Computed values

| Crystal | Symmetry | Functional | Result |
|---|---|---|---|
| Bi17W3O34 | P1 | r²SCAN+U | crystallographic density D_x 8.83 g/cm3; E_compound − E_competing phases 49 meV/atom |
| Ir₃O₈ | P2₁/c, no. 14 | DFT (r2SCAN) | crystallographic density D_x 9.78 g/cm3; E_compound − E_competing phases 98 meV/atom; cohesive energy 4.69 eV per atom; electronic DOS g(E_F) 0.45 per eV per atom |
| LaMoO₅ | P1̄, no. 2 | r²SCAN+U | crystallographic density D_x 5.35 g/cm3; E_compound − E_competing phases 45 meV/atom |
| Ba2PbHf2O7 | P4/nmm | DFT (r2SCAN) | crystallographic density D_x 8.50 g/cm3; E_compound − E_competing phases 89 meV/atom; cohesive energy 6.46 eV per atom |